First-principles data

According to revPBE, the (111) surface of LiAu3 in Pm-3m (4.6 Å film) (remark: doubtful: it includes the strain energy of another functional's geometry) has a surface energy σ of 0.41 J m-2.